DFT results

r2SCAN+D3(BJ) gives trigonal ordered Ga0.75Al0.25Se0.75S0.25 [P3m1, #156] (-1.5% equibiaxial strain in (0001)) an elastic strain energy of 4.727 meV per atom and a mean biaxial stress (tension positive) of -2.089 GPa.
MS2 predicts that Fr2AgCl6 [Fm-3m] has a density of electronic states g(E) within roughly 0.2 eV on either side of the Fermi level of 0.638 states/eV per atom.
HSE12 predicts that rhombohedral SnPbAs2 [R3m, #160] ([11-20], [1-100] shear strain component = +3.6%) has a calculated energy band gap of 0.00 eV.
PET-MAD-S 1.6+D3(BJ) (machine-learned potential) predicts that trigonal PbHg3SSe3 [P3m1, #156] (-3% equibiaxial strain in (0001)) has an elastic strain energy of 11.75 meV per atom and a mean biaxial stress (tension positive) of -2.072 GPa.
r2SCAN+D3(BJ) gives monoclinic C3H3BrN2O3 [P21/m, #11] ((100) biaxial strain, ε_∥ = +1%, ε_⊥ = 0) (remark: doubtful) a hole effective mass m_h* harmonically averaged over directions of 2.889 m₀.
Stillinger-Weber (force field) gives trigonal ordered Hg0.375Zn0.625S0.75Te0.25 [P3m1, #156] a V/N of 23.9 Å³/atom.
DFT (LDA) predicts that cubic aluminum nitride (AlN) [Fm-3m, #225] (-2% uniaxial deformation along [110]) (remark: doubtful) has an electron effective mass m* of 0.38 m₀.
N12 predicts that monoclinic Co4In3Sn3 [P2/c, #13] has a density of electronic states g(E) within roughly 0.4 eV on either side of the Fermi level of 0.708 states/eV per atom.
MACE-MPA-0 (machine-learned potential) predicts that monoclinic La4AgPdSn8 [Cm, #8] has a V/N of 27.8 Å³/atom.
PET-OMat-S (machine-learned potential) gives triclinic Nb2AgO6 [P-1, #2] a B_0 of 97 GPa.
DFT-PBEsol gives monoclinic Cd2Sn2SiO8 [C2/m, #12] (pressurized to 10 GPa) (remark: doubtful: the cells may differ in a second way, such as a distortion that only some of them made, so their differences needn't come from the stated change) an electron effective mass m* of 0.21 m₀.
DFT-PBEsol predicts that monoclinic Ta2Ru3 [C2/m, #12] has an E_f of -0.13 eV/atom.
DFT (r2SCAN) gives monoclinic Y2SSe2 [C2/m, #12] an E_f of -2.27 eV/atom.
DFT-PBEsol predicts that orthorhombic Mn2Co3NiAu2N [Fmm2, #42] has a density of electronic states g(E) within roughly 0.2 eV on either side of the Fermi level of 0.703 states/eV per atom, a spin polarisation of the electronic states near the Fermi level of -24.67 % and a maximum local spin moment of 2.711 Bohr magnetons.
PBEsol+SOC gives cubic NbAg3 [Fm-3m, #225] a density of electronic states g(E) within roughly 0.2 eV on either side of the Fermi level of 0.451 states/eV per atom.
PET-MAD-S 1.6 (machine-learned potential) gives rhombohedral ordered Sc0.5In0.5N [R-3m, #166] a B_0 of 194 GPa.
PET-MAD-S 1.6 (machine-learned potential) gives monoclinic AgAlGeS4 [C2, #5] a polycrystalline shear modulus in the Voigt-Reuss-Hill approximation of 17.52 GPa, a VRH-averaged elastic modulus E of 45.72 GPa, a highest Γ-point phonon frequency of the simulation cell of 461.6 1/cm, a ΔE relative to the I-4 configuration of 54.45 meV per atom, a Poisson's ratio (Hill) of 0.305 and a longitudinal sound velocity v_l (polycrystalline) of 4.219 km/s.
DFT-PBEsol predicts that Ni2P [P42/mnm] has a density of electronic states g(E) within roughly 0.2 eV on either side of the Fermi level of 0.772 states/eV per atom.
DFT (r2SCAN) gives monoclinic CrPd3Au [C2/c, #15] (spins antiparallel between neighbouring (001) planes) a density of electronic states g(E) within roughly 0.2 eV on either side of the Fermi level of 0.856 states/eV per atom and a maximum local spin moment of 3.533 Bohr magnetons.
DD-RSH-CAM gives RbMgAuTe2 [I-4m2] a calculated direct band gap of 2.000 eV.
DFT (r2SCAN) predicts that wurtz-kesterite Ag2ZnSiS4 (under uniaxial strain of +3% in the [010] direction, other dimensions fixed) has a hole effective mass m_h* harmonically averaged over directions of 0.941 m₀, an elastic strain energy of 5.010 meV per atom and an axial stress under uniaxial loading (tensile positive) of 2.657 GPa.
DFT-PBEsol gives tetragonal Ag6SnSO8 [I41/amd, #141] (+1% equibiaxial strain in (110)) a V/N of 14.2 Å³/atom.
MACE-MPA-0 (machine-learned potential) predicts that orthorhombic WVRe2Te8 [Imm2, #44] (remark: doubtful: it includes the strain energy of another functional's geometry) has an E_f of 0.02 eV/atom.
DFT (r2SCAN) gives rhombohedral ordered Cd0.2Hg0.6Mg0.2Te [R3m, #160] (pressurized to 1.5 GPa) a unit-cell parameter a of 4.585 Å, a unit-cell parameter c of 55.90 Å, a crystal density of 6.737 g/cc and an average nearest-neighbour interatomic distance of 2.797 Å.